Simulation summary

According to hybrid DFT (HSE06), Zn substituting for Al in Zr2VAl3 (space group R-3m) (1 in 12) has a density of states within about 0.4 eV of the Fermi level of 0.600 states/eV per atom. At the WC level, Ni substituting for Pd (site 3 of 3) in Pt3Pd5 (space group R-3m) (1 in 20) shows a density of states within about 0.4 eV of the Fermi level of 1.630 states/eV per atom, a spin polarisation near the Fermi level of -9.65 %, a net spin moment of the cell of 5.544 μB and a largest spin moment on one atom of 1.014 μB. At the DFT-PBEsol level, Pb substituting for Sn in YZnSn (space group P63/mmc) (1 in 12) shows a density of states within about 0.4 eV of the Fermi level of 0.207 states/eV per atom. According to DFT-PBEsol, the (100) surface plane of NiPdGeSi (space group Pmn21) (6.7 Å thick film) has a work function of 4.63 eV. At the mBEEF level, WCo2Al intermetallic (space group P4/mmm) shows a density of states within about 0.4 eV of the Fermi level of 0.446 states/eV per atom. According to hybrid DFT (HSE06), an antimony substitutional on niobium (Sb_Nb) in sodium niobium fluoride (Na2NbF6) (space group P42/mnm) (on 1 of 4 sublattice sites) has a density of states within about 0.4 eV of the Fermi level of 0.295 states/eV per atom. At the r²SCAN+rVV10+SOC level, a strontium substitutional on lead (Sr_Pb) in rubidium thorium lead sulfide (Rb2ThPbS4) (space group P2/m) (on 1 of 4 sublattice sites) shows a substitution energy of -3.86 eV. Measurements on bulk NbYO4 (C2/c) find an optical gap of 4.3 eV (luminescence excitation spectrum). At the hybrid DFT (HSE06) level, the (101) surface plane of tetragonal NbYO4 (space group I41/a) (14.0 Å thick film) (remark: doubtful: the cells may differ in a second way, such as a distortion that only some of them made, so their differences needn't come from the stated change) shows a calculated band gap of 5.40 eV. According to DFT (r2SCAN), Sc4HfRu intermetallic (space group P4/mmm) has a density of states within about 0.2 eV of the Fermi level of 0.924 states/eV per atom. At the DFT (r2SCAN) level, the (11-20) surface of Rh3NiGa2 (space group P-3m1) (6.3 Å film) shows a spin polarisation near the Fermi level of -29.20 % and a largest spin moment on one atom of 1.122 μB. At the GAM level, lanthanum cobalt iridium germanide (LaCoIrGe2) (space group I-4m2) shows a density of states within about 0.2 eV of the Fermi level of 0.556 states/eV per atom. According to DFT-PBEsol, a neutral niobium antisite on the molybdenum site (Nb_Mo) (site 2 of 2) in a sheet of niobium molybdenum selenide (NbMo2Se6) (periodic cell with 27 atoms) has a work function of 5.45 eV.